First-principles data

compound; symmetry; case; theory; remark; E_form [eV]
ZnGa2O4; Imma; neutral Zn-site vacancy, 28-atom cell, from the pure elements; DFT (PBEsol); -; 5.40
HgZn2SeTe2; P3m1; neutral Cu at an interstitial site, 36-atom cell, from the pure elements; DFT (PBEsol); doubtful; 1.37
Y3Sc5N8; C2/m; neutral Sc-site vacancy (site 1 of 3), 32-atom cell, from the pure elements; DFT-LDA; doubtful: it includes the strain energy of another functional's geometry; 10.21
Ga3PAs2; Pm; neutral As vacancy (site 2 of 4), 24-atom cell, from the pure elements; DFT (PBEsol); -; 2.88
Pd9AuSn2; P4/mmm; neutral Au on the Sn site, 24-atom cell, from the pure elements; rev-vdW-DF2; doubtful: it includes the strain energy of another functional's geometry; 0.90
CaFeSn3; I4mm; neutral Sn-site vacancy (2-fold site), 25-atom cell, from the pure elements; SevenNet-l3i5 (machine-learned potential); -; 0.63
In5GaP6; Cm; neutral P vacancy (site 4 of 6), 36-atom cell, from the pure elements; DFT-LDA; doubtful: it includes the strain energy of another functional's geometry; 2.93
InGaP2; Cm; neutral Ga-site vacancy (site 2 of 2), 32-atom cell, from the pure elements; r²SCAN+SOC; -; 4.86
InGa2Al3P6; P-4m2; neutral Ga on the Al site (site 1 of 2), 24-atom cell, from the pure elements; HSE06 hybrid DFT; doubtful: it includes the strain energy of another functional's geometry; 0.43
Hf3Ru4Al; R-3m; neutral Al on the Hf site (14-fold site), 32-atom cell, from the pure elements; r²SCAN+SOC; doubtful: it includes the strain energy of another functional's geometry; 0.66
BaPdGa6; P4/mmm; neutral Ga on the Pd site, 32-atom cell, from the pure elements; MACE-MPA-0 (machine-learned potential); -; 1.30
Hf2Zr2S5Te3; P1; neutral Te-site vacancy (site 3 of 3), 24-atom cell, from the pure elements; HSE06+D3(BJ); doubtful: it includes the strain energy of another functional's geometry; 3.62